1. ZnTa₂O₆ (P4₂/mnm): GW (G0W0 from r²SCAN) calculated E_gap 4.77 eV [expt.: ZnTa2O6 (Pbcn): band gap 4.36 eV]
2. La₁₂Ni₆Sb (Im-3): r²SCAN number of interstitial electrons per formula unit 0.46
3. RbH₃ (R3m): r²SCAN average Bader charge of Rb 0.81 e, average Bader charge of H -0.27 e
4. TaMo₇ (Immm): r²SCAN incompressibility 265 GPa
5. PdTeSe₂ (P2/c): r²SCAN Fermi-level DOS projected onto Pd 4d orbitals (per eV per Pd atom) 0.40, Fermi-level DOS projected onto Te 5s orbitals (per eV per Te atom) 0.021, Fermi-level DOS projected onto Te 5p orbitals (per eV per Te atom) 0.73, Fermi-level DOS projected onto Se 4p orbitals (per eV per Se atom) 0.37
6. hexagonal perovskite Ba₃MgRu₂O₉: r²SCAN net magnetization 0.00 μ_B/atom
7. Au₄BiSb (F-43m), 121Sb Mössbauer effect: r²SCAN δ(Sb) relative to InSb -5.68 mm/s, signed quadrupole coupling constant (QCC) of Sb 0.00 mm/s
8. AuSc₆O₁₂ (R-3): r²SCAN average volume of gold atoms by Bader partitioning 12.2 Å3, average volume of scandium atoms by Bader partitioning 8.4 Å3, average volume of oxygen atoms by Bader partitioning 12.7 Å3